formula, space group, functional, calculated band gap [eV]
Ca3ScNSb2, Immm, HSEsol, 0.41
BePb2SnTe4, No. 10, PBEsol, 0.00